We ran PET-MAD-S 1.6 (machine-learned potential) on Ge3C in P-3m1 and found that its ΔE_f is 0.6 eV atom⁻¹.
We ran DFT (LDA) on Sr2PbGeO6 in Fm-3m and found that its ΔE_f is -2.3 eV atom⁻¹.
We ran DFT-r2SCAN on ordered Hf0.5Ti0.5I4 in P2 (remark: doubtful: it includes the strain energy of another functional's geometry) and found that its ΔE_f is -1.1 eV atom⁻¹.
When MoWS2Se2 in Pm is calculated with PBE+D3(BJ), the ΔE_f is -0.8 eV atom⁻¹.
We ran DFT-PBEsol on NiPtFeRe in Pmmm (remark: not the ground state; doubtful: it includes the strain energy of another functional's geometry) and found that its ΔE_f is 0.1 eV atom⁻¹.
When ScRuLa2O6 in P4/mmm is calculated with vdW-DF-C09 (remark: doubtful: it includes the strain energy of another functional's geometry), the ΔE_f is -3.1 eV atom⁻¹.
When AlGa2In2P5 in R3m is calculated with TPSS (remark: doubtful: it includes the strain energy of another functional's geometry), the ΔE_f is -0.3 eV atom⁻¹.
When PNbO4 in Cmmm is calculated with SevenNet-l3i5 (machine-learned potential), the ΔE_f is -1.9 eV atom⁻¹.
When TaTiYKO6 in P4mm is calculated with DFT (LDA) (remark: doubtful: it includes the strain energy of another functional's geometry), the ΔE_f is -3.4 eV atom⁻¹.
When PbSrH4 in P4/nmm is calculated with PBEsol+D3(BJ) (remark: doubtful: it includes the strain energy of another functional's geometry), the ΔE_f is -0.2 eV atom⁻¹.
We ran DFT-PBEsol on TlCe3 in Pm-3m and found that its ΔE_f is -0.1 eV atom⁻¹.
We ran DFT-PBEsol on Ga3AlP4 in R3m and found that its ΔE_f is -0.5 eV atom⁻¹.